[DFT (PBE)] cubic ScAg₂Al in Fm3̄m: DOS within ~0.4 eV of EF = 0.381 states/eV per atom
[DFT (PBEsol)] PdPtAu2 in P-6m2, 4 + 4 superlattice: DOS within ~0.4 eV of EF = 0.650 states/eV per atom